Simulation summary

Formula & Symmetry & Functional & Result \\
\hline
Ti5SnSi2 & I4/mcm & r²SCAN & principal component of the electric field gradient at the tin site 4.26 ×10²¹ V/m²; ηQ(Sn) 0.00; principal component of the electric field gradient at the silicon site 2.31 ×10²¹ V/m²; ηQ(Si) 0.26 \\
Ra₂Ca(BO₃)₂ & C2/m & r²SCAN & principal component of the electric field gradient at the radium site 36.4 ×10²¹ V/m²; ηQ(Ra) 0.05; principal component of the electric field gradient at the calcium site -1.13 ×10²¹ V/m²; ηQ(Ca) 0.84; abs(CQ) for Ca 1.11 MHz; Ca NQR frequency ν_NQR (highest line) 0.220 MHz \\
Cu₃ZnTe₄ & P-43m & r²SCAN & principal component of the electric field gradient at the copper site -1.36 ×10²¹ V/m²; ηQ(Cu) 0.00; abs(CQ) for Cu 7.23 MHz; Cu NQR frequency ν_NQR (highest line) 3.62 MHz; principal component of the electric field gradient at the zinc site 0.00 ×10²¹ V/m²; principal component of the electric field gradient at the tellurium site 1.95 ×10²¹ V/m² \\
K₃PbIrO₆ & R-3c & r²SCAN & principal component of the electric field gradient at the potassium site 1.53 ×10²¹ V/m²; ηQ(K) 0.87; abs(CQ) for K 2.23 MHz; K NQR frequency ν_NQR (highest line) 1.25 MHz; principal component of the electric field gradient at the lead site -28.6 ×10²¹ V/m²; ηQ(Pb) 0.00 \\
AsSeCl & P2₁/c & r²SCAN+rVV10 & principal component of the electric field gradient at the arsenic site -17.6 ×10²¹ V/m²; ηQ(As) 0.98; abs(CQ) for As 132 MHz; As NQR frequency ν_NQR (highest line) 76.0 MHz; principal component of the electric field gradient at the selenium site -36.2 ×10²¹ V/m²; ηQ(Se) 0.47 \\
V₁₂GaAl₃ & Pmmm & r²SCAN & principal component of the electric field gradient at the gallium site 0.26 ×10²¹ V/m²; ηQ(Ga) 0.21; abs(CQ) for Ga 1.07 MHz; Ga NQR frequency ν_NQR (highest line) 0.539 MHz \\
Ag₂GeO₂F₂ & C2/m & r²SCAN & principal component of the electric field gradient at the oxygen site -8.41 ×10²¹ V/m²; ηQ(O) 0.52; abs(CQ) for O 5.21 MHz; O NQR frequency ν_NQR (highest line) 1.49 MHz; principal component of the electric field gradient at the fluorine site 11.7 ×10²¹ V/m²; ηQ(F) 0.58 \\
Mn2Rh9Zn & P4/mmm & r²SCAN & principal component of the electric field gradient at the manganese site -0.40 ×10²¹ V/m²; ηQ(Mn) 0.02; abs(CQ) for Mn 3.19 MHz; Mn NQR frequency ν_NQR (highest line) 0.957 MHz; principal component of the electric field gradient at the zinc site 0.31 ×10²¹ V/m²; ηQ(Zn) 0.24 \\
C₅H₉CdClN₂S₃ & P-1 & r²SCAN+rVV10 & principal component of the electric field gradient at the cadmium site 2.78 ×10²¹ V/m²; ηQ(Cd) 0.80; principal component of the electric field gradient at the chlorine site -6.39 ×10²¹ V/m²; ηQ(Cl) 0.38; abs(CQ) for Cl 12.6 MHz; Cl NQR frequency ν_NQR (highest line) 6.46 MHz \\
Ag₃HfF₉ & Cc & r²SCAN & principal component of the electric field gradient at the hafnium site 9.22 ×10²¹ V/m²; ηQ(Hf) 0.22; abs(CQ) for Hf 752 MHz; Hf NQR frequency ν_NQR (highest line) 160 MHz \\
Cs₂Rb₅O₂Br₃ & I4/mmm & r²SCAN+rVV10 & principal component of the electric field gradient at the cesium site -15.2 ×10²¹ V/m²; ηQ(Cs) 0.00; abs(CQ) for Cs 1.26 MHz; Cs NQR frequency ν_NQR (highest line) 0.270 MHz; principal component of the electric field gradient at the oxygen site -0.153 ×10²¹ V/m²; ηQ(O) 0.00 \\
Ra₃SrSn₂O₆ & P-3m1 & r²SCAN & principal component of the electric field gradient at the strontium site -3.01 ×10²¹ V/m²; ηQ(Sr) 0.00; abs(CQ) for Sr 22.2 MHz; Sr NQR frequency ν_NQR (highest line) 3.69 MHz; principal component of the electric field gradient at the tin site -24.8 ×10²¹ V/m²; ηQ(Sn) 0.00 \\